Calculated properties

Calculations on Sc4IrAu2Zn (R-3m) with r2SCAN+SOC (remark: doubtful: it includes the strain energy of another functional's geometry) yield an energy of formation of -0.84 eV per atom.
With LAK, we obtain for Ba<sub>2</sub>FeGe<sub>3</sub>Ir<sub>4</sub> (P-4m2) a theoretical band gap of 0.00 eV.
With HSE06, we obtain for Mg2CdZnS4 (P3m1) (+2.4% biaxial strain in the (0001) plane) a strain normal to the (0001) plane of -1.908 %.
With r²SCAN, we obtain for B<sub>3</sub>CNi<sub>8</sub> (P422) a theoretical band gap of 0.00 eV.
Calculations on CGaTi<sub>2</sub> (R3m) with r2SCAN+SOC yield a density of states within about 0.2 eV of the Fermi level of 0.294 states/eV per atom and a mean Fermi velocity of 4.807 10⁵ m/s.
Calculations on Li4TiS4 (I-42m) with PET-OMAD-S (machine-learned potential) yield a volume of 19.9 Å³ per atom.
Calculations on In3Sc2N5 (C2/m) (+3% uniaxial strain along [001]) with r²SCAN yield a theoretical smallest direct gap of 1.938 eV.
With HSE06, we obtain for In<sub>5</sub>Pd (P4/mmm) (+1.5% strain along the [110] axis, no transverse cell relaxation) a density of states within about 0.2 eV of the Fermi level of 0.367 states/eV per atom.
With PET-OMat-S (machine-learned potential), we obtain for Co<sub>3</sub>In<sub>2</sub> (P-3m1) a bulk modulus of 102 GPa.
Calculations on Cu<sub>2</sub>K<sub>2</sub>Se<sub>4</sub>Ti (C222) with SevenNet-l3i5+D3(BJ) (machine-learned potential) yield a bulk modulus of 33 GPa.
With MACE-MPA-0+D3(BJ) (machine-learned potential), we obtain for C<sub>9</sub>H<sub>7</sub>As<sub>3</sub> (P-1) (external pressure of 1 GPa) (remark: without LO-TO splitting) a top optical phonon of 3120 cm⁻¹.
With PBEsol, we obtain for 1T-palladium diselenide (P-3m1) (-2.4% strain applied along the [0001] axis) a density of states within about 0.2 eV of the Fermi level of 0.405 states/eV per atom, a mean Fermi velocity of 5.743 10⁵ m/s, an energy relative to the unstrained cell of 2.075 meV/atom and a uniaxial stress, positive in tension of -1.483 GPa.
With LDA, we obtain for Cu<sub>2</sub>O<sub>3</sub>Sr (Cmmm) (-1.5% strain applied along the [001] axis) a theoretical band gap of 0.00 eV.
Calculations on TaNbNi (P4/nmm) (on the lattice of TaNbPd) with LDA yield a density of states within about 0.2 eV of the Fermi level of 0.980 states/eV per atom.
Calculations on GeHfIrMn (F-43m) (fixed TiMnIrGe cell) with LDA yield a net moment of 0.00 μB per atom.
Calculations on BiNbO<sub>6</sub>Pb<sub>2</sub> (R3) with rev-vdW-DF2 yield a volume of 16.0 Å³ per atom.
With PET-OMAD-S (machine-learned potential), we obtain for Ag2CdGeSSe3 (Aem2) a bulk modulus of 56 GPa.
With SevenNet-l3i5 (machine-learned potential), we obtain for HgMg<sub>5</sub>Se<sub>3</sub>Te<sub>3</sub> (P3m1) (remark: without LO-TO splitting) a top optical phonon of 282 cm⁻¹.
With r2SCAN+rVV10, we obtain for TiMo2S2Se4 (P3m1) (-3% uniaxial strain along [1-100]) a theoretical band gap of 0.00 eV.
With B3LYP, we obtain for C4O2S4 (P21/c) a theoretical band gap of 3.96 eV.
Calculations on C<sub>10</sub>H<sub>12</sub>N<sub>2</sub> (Cc) with evGW@r2SCAN yield a theoretical smallest direct gap of 5.790 eV.
With LDA, we obtain for TaW3Se8 (P-6m2) a density of states within about 0.4 eV of the Fermi level of 0.214 states/eV per atom.
Calculations on Al<sub>3</sub>As<sub>7</sub>In<sub>2</sub>Sc<sub>2</sub> (Cm) with PET-OMat-S (machine-learned potential) yield a lowest optical phonon at the zone centre (negative if imaginary) of 29.28 cm⁻¹.
Calculations on CdCu<sub>4</sub>S<sub>6</sub>Sn (P2/m) with MS-PBEl yield a density of states within about 0.4 eV of the Fermi level of 0.413 states/eV per atom.
Calculations on Cd<sub>2</sub>InLaSi (I4mm) with optB86b-vdW yield a theoretical band gap of 0.00 eV.
With SevenNet-l3i5 (machine-learned potential), we obtain for Al<sub>4</sub>CuGdGe<sub>2</sub> (R-3m) an elastic constant C44 of 23.39 GPa, a Poisson's ratio (Hill average) of 0.370, a longitudinal speed of sound in a polycrystal of 4.771 km/s, a transverse speed of sound in a polycrystal of 2.166 km/s and an elastic Debye temperature of 271.1 K.
With HSEsol, we obtain for CdCs<sub>2</sub>F<sub>4</sub> (I4/mmm) a shear modulus (Hill average) of 15.40 GPa, a Young's modulus (Hill average) of 40.87 GPa, an elastic constant C11 of 74.50 GPa, an elastic constant C12 of 21.81 GPa, an elastic constant C13 of 24.33 GPa and an elastic constant C33 of 64.47 GPa.
With LDA, we obtain for C<sub>4</sub>H<sub>6</sub>Cl<sub>10</sub>Si<sub>4</sub> (P-1) a theoretical smallest direct gap of 4.890 eV.
With M06-SX, we obtain for PtAgCuAl5 (P3m1) a density of states within about 0.2 eV of the Fermi level of 0.181 states/eV per atom.
With PET-MAD-S 1.6 (machine-learned potential), we obtain for ZrSi2 (Cmcm) (+2% biaxial strain in the (010) plane) an energy relative to the unstrained cell of 10.61 meV/atom and a mean in-plane stress, positive in tension of 4.840 GPa.
With PET-OMat-S (machine-learned potential), we obtain for Nb8CuNi3Pt12 (R-3m) a volume of 15.9 Å³ per atom.
Calculations on CaCoSb<sub>2</sub> (P4/nmm) (external pressure of 6 GPa) with r²SCAN yield a volume of 21.3 Å³ per atom.